Simulation summary

We ran r²SCAN on YB6 (Pm-3m, #221) (uniaxially strained by +2% along [111]) and found that its volume is 10 Å³/atom.

We ran HSE on HfTiGa4Al6 (I-42m, #121) and found that its volume is 17 Å³/atom.

When Mo2Co (I4/mcm, #140) (uniaxially strained by -2.25% along [110]) is calculated with GGA-PBEsol, the volume is 14 Å³/atom.

When C7H8O2Te (P-1, #2) (uniaxially strained by -1.5% along [010]) is calculated with r2SCAN+rVV10, the volume is 10 Å³/atom.

We ran r2SCAN+rVV10 on MnS6F2 (C2/m, #12) (AFM, alternating (001) planes) and found that its volume is 18 Å³/atom.

We ran vdW-DF-cx on MoP2 (C2/m) and found that its volume is 15 Å³/atom.

When Hf4Te3Se5 (Pm) is calculated with r²SCAN, the volume is 28 Å³/atom.

When Ca2Pd3AgSn4 (P-4m2, #115) is calculated with GGA-PBEsol, the volume is 22 Å³/atom.

We ran PET-OMat-S (machine-learned potential) on CaMg5Se6 (C2/m, #12) and found that its volume is 22 Å³/atom.

We ran PBEsol+D3(BJ) on Rb2KI3Br6 (C2/m, #12) and found that its volume is 33 Å³/atom.

When NaGaS2 (I-42d, #122) is calculated with vdW-DF3-opt2, the volume is 23 Å³/atom.

When Ag5Au2 (I4/mmm, #139) is calculated with MACE-MPA-0 (machine-learned potential), the volume is 18 Å³/atom.